Within PBEsol, SrPtGa (P63/mmc) is found to have a ΔE_f of -0.79 eV per atom.

Within LDA, Al2GaP2N (Imm2, no. 44) is found to have a ΔE_f of -0.56 eV per atom.

Hf2ZrSnSe8 (C2/m) was studied in vdW-DF (remark: doubtful: it includes the strain energy of another functional's geometry), where its ΔE_f equals -1.08 eV per atom.

Within PBEsol, Ti2N2O (I4/mmm, no. 139) is found to have a ΔE_f of -2.06 eV per atom.